DFT results

Within LAK + Landauer transport, Cl at the Σ19 (116)[1-10] symmetric tilt grain boundary in bcc Mo (interstitial, 3.27 solute atoms per nm²) (remark: the same calculation in r2SCAN missed its lab check on pure metals' clean boundaries; the solute changed the boundary's structure; may not be converged) is found to have an excess specific resistance relative to the clean boundary of 0.542 fΩ m², a specific resistance of 1.44 fΩ m², a R̄ of 63.2 % and a Landauer conductance per unit area of 0.4395 ×10¹⁵ S/m². Co at the symmetric tilt GB in hcp Ru with boundary plane (11-22) and tilt axis [1-100] (dopant on Ru site, 4.23 dopant atoms/nm²) was studied in LDA + Landauer transport (remark: the same calculation in r2SCAN missed its lab check on pure metals' clean boundaries; the functionals differ widely on the added resistance; what a magnetic solute adds depends strongly on the functional; the functionals differ on the solute's moment; may not be converged; its magnetic state is unsure), where its excess specific resistance relative to the clean boundary equals 0.049 fΩ m², its specific resistance equals 0.439 fΩ m², its R̄ equals 42.4 % and its Landauer conductance per unit area equals 0.9660 ×10¹⁵ S/m². Within PBEsol + Landauer transport, carbon interstitial at the Σ75 asymmetric grain boundary (3 -4 0)/(2 -11 10) in face-centered cubic copper, misorientation angle 52.2° (MLFF-screened site, rank 24 out of 70 counting from the most stable, areal solute concentration 1.04 atoms/nm²) (remark: the same calculation in r2SCAN missed its lab check on pure metals' clean boundaries) is found to have an excess specific resistance relative to the clean boundary of 0.104 fΩ m², a specific resistance of 0.300 fΩ m², a R̄ of 25.9 % and a Landauer conductance per unit area of 0.8657 ×10¹⁵ S/m².